Simulation summary

With r2SCAN meta-GGA, we obtain for Y3InN2 in P6_3/mmc a density of 5.98 g/cm³, an energy above competing phases of 49 meV/atom, a cohesive energy of 5.53 eV/atom and a states at Fermi level of 0.32 per eV per atom.

Calculations on ScTiVO4 in P4_322 with r2SCAN+U yield a density of 4.23 g/cm³.

With r2SCANh, we obtain for Ag4SnSe5 in I4/m a density of 7.19 g/cm³ and an energy above competing phases of 68 meV/atom.

When FeWO4 (P2/c) is measured, the density is 7.51 g/cm³ (ferberite, 298 K). Calculations on wolframite-type FeWO4 with r2SCAN+U yield a density of 7.46 g/cm³ and an energy above competing phases of -78 meV/atom.

Calculations on Y2Zn17 in R-3m with r2SCAN meta-GGA yield a density of 7.30 g/cm³, an energy above competing phases of -11 meV/atom, a cohesive energy of 2.03 eV/atom and a states at Fermi level of 0.21 per eV per atom.

With r2SCAN meta-GGA, we obtain for Ti2In4N in P-3m1 (spin-paired calculation) a density of 7.00 g/cm³, a cohesive energy of 4.01 eV/atom and a states at Fermi level of 0.473 per eV per atom.

Calculations on Cu2InAlTeS3 in P1 with r2SCAN meta-GGA yield a density of 4.71 g/cm³, an energy above competing phases of 75 meV/atom and a cohesive energy of 3.77 eV/atom.

With r2SCAN meta-GGA, we obtain for Be2PN3 in Cmc2_1 a density of 3.23 g/cm³, an energy above competing phases of -164 meV/atom and a cohesive energy of 5.39 eV/atom.